With ωB97M-V/C-PCM//B3LYP-D4, we obtain for Si-F cleavage by H2O(l) in Si(OH)2F-F (3 further explicit waters, in pure water, associative path) (remark: this method missed its lab check) a ΔG(separated reactants → product complex) at 25 °C of 24.6 kJ mol⁻¹.
Calculations on chromium in an interstitial position in diamond cubic elemental silicon (charge +1, 5 unpaired electrons, no free-carrier scattering, 1e20 defects/cm³, 300 K, relaxation-time approximation) with PBEsol (partly with r²SCAN force constants) + T-matrix and Boltzmann transport (remark: the same calculation in r2SCAN missed its lab check on dopants that give free carriers; leaves out scattering by the defect's spin or reorientation) yield a frequency below which phonons contribute 50% of κ_L of 1.5 THz and a cutoff phonon mean free path for 50% accumulation of κ_lat of 1600 nm.
With LAK on r²SCAN geometries, we obtain for a Zn atom (bonded to 4 O; 3.30 Å from the defect) at an O vacancy holding one H (charge -1; as H on metal; the missing O was bonded to 1 Ga and 3 Zn; nearest metals Zn at 1.4 Å, Zn at 1.9 Å, Zn at 2.0 Å, Ga at 2.3 Å and Zn at 3.3 Å) in amorphous Ga-Zn oxide (Ga:Zn = 1:5) (remark: such values missed their lab check; a learned potential made the glass; it may ionize in a larger cell; metals trap two of the electrons, and in HSE06 such forms are almost never as stable as charge +1) a ⁶⁷Zn quadrupolar coupling constant C_Q of 20.0 MHz.
Calculations on MoBr4 adsorbed on Si-terminated Mo3Si(110) with detailed balance with unit sticking on RPBE//rev-vdW-DF2 (remark: the same calculation in rev-vdW-DF2 missed its lab check on binding energies) yield a common logarithm of the desorption rate coefficient k_des in s⁻¹ at 200 °C of 1.1, a common logarithm of the desorption rate coefficient k_des in s⁻¹ at 300 °C of 4.1 and a common logarithm of the desorption rate coefficient k_des in s⁻¹ at 400 °C of 6.2.
Calculations on the electron-attachment-induced fragmentation of vapor-phase TiOCl2 into TiOCl⁻ and neutral Cl with B2GP-PLYP-D3(BJ)//ωB97X-D3(BJ) (remark: not checked against measurements) yield a thermochemical threshold E_th(0 K) of 3.28 eV.
Calculations on Ca5Ge3 (calcium germanide) (I4/mcm, tetragonal) (r2SCAN structure) with r²SCAN + SOC + Boltzmann transport with a constant mean free path (remark: the same calculation in r2SCAN missed its lab check; the structure isn't fully relaxed; its Fermi surface is small, so slight doping could change this greatly; a component's sign depends on the scattering that is assumed) yield an ordinary low-field Hall coefficient R_H for B ∥ a at 295 K (negative for electrons) of 24.5 ×10⁻¹⁰ m³/C, a R_H (ordinary, B → 0, B ∥ c, T = 295 K, negative if electron-like) of -93.8 ×10⁻¹⁰ m³/C and a direction-averaged initial slope dρ_H/dB of the ordinary Hall resistivity at 295 K (negative if electron-like) of -14.9 ×10⁻¹⁰ m³/C.
Calculations on interstitial H in amorphous In-Zn-O with an In/Zn atomic ratio of 1/5 (charge 0, with H bonded to Zn at 1.67 Å, Zn at 1.72 Å, and 2.33 Å from the nearest O) with DFT (r2SCAN) (remark: a learned potential made the glass) yield a net atomic charge of H from Bader analysis of -0.23 e.
Calculations on a Zn atom (bonded to 4 O; 2.47 Å from the defect) at interstitial H (charge +1; as a hydroxyl; nearest metals Ga at 2.5 Å, Zn at 2.5 Å, Zn at 2.5 Å, Zn at 2.6 Å and Zn at 2.9 Å) in amorphous InGaZnO_x (In/Ga/Zn molar ratio 1/1/4) with DFT (r2SCAN) (remark: not checked against measurements; a learned potential made the glass; without the cell's charged background, about 0.2 eV higher per unit of positive charge; with the core hole its sign may differ) yield an initial-state Zn 1s core-level binding energy shift relative to the Zn average in the defect-free film of 0.18 eV and a Zn 1s BE shift (initial state only, same atom, defective minus pristine) of 0.53 eV.
With HSE06 on r²SCAN geometries, we obtain for a Ga atom (neighbours O at 1.81, 1.81 and 1.84 Å; nearest metal In at 3.01 Å; 1.91 Å from the defect) with the most spin in its sphere at an O vacancy (charge +1; the missing O was bonded to 2 In and 2 Ga; nearest metals Ga at 1.9 Å, In at 2.0 Å, In at 2.6 Å, Ga at 2.7 Å and Zn at 3.0 Å) in amorphous InGaZnO_x (In/Ga/Zn molar ratio 2/3/1) (remark: a learned potential made the glass; this form is never the stable one in HSE06) an integrated s spin density within the atom's PAW sphere of 0.060 electrons, a l = 1 projected spin population in the atom's PAW augmentation sphere of 0.088 electrons and a d-projected spin population within the atomic PAW sphere of 0.014 electrons.
With scalar-relativistic CCSD(T), we obtain for a free pair of neutral magnesium and potassium atoms (lowest electronic state found, relative to the separate atoms) (remark: not checked against measurements) a potential energy of interaction with the atoms 1.5 Å apart of 13.30 eV, a potential energy of interaction with the atoms 1.6 Å apart of 9.949 eV, a potential energy of interaction with the atoms 1.8 Å apart of 6.018 eV, a potential energy of interaction with the atoms 2 Å apart of 3.938 eV, a potential energy of interaction with the atoms 2.2 Å apart of 2.653 eV and a potential energy of interaction with the atoms 2.4 Å apart of 1.725 eV.
With DFT-PBEsol, we obtain for a nickel-on-silicon substitution in tungsten silicide (I4/mmm, tetragonal) (remark: not checked against measurements) a ΔE_f relative to the most stable Ni site (W-rich limit set by E_f = 0 for a native defect) of 0.00 eV, a ΔE_f relative to the most stable Ni site (Si-rich limit set by E_f = 0 for a native defect) of 3.42 eV and a ΔE_f relative to the most stable Ni site (midpoint chemical potentials) of 0.00 eV.
Calculations on a free-standing [100] nanowire (d = 1.16 nm) of rhodium aluminide (Pm-3m, cubic) (24 atoms per repeat, as Al12Rh12, 300 K, current along the wire, by projection on atomic spheres) with DFT (r2SCAN) yield a ballistic conductance fraction at undercoordinated sites of 75.0 %.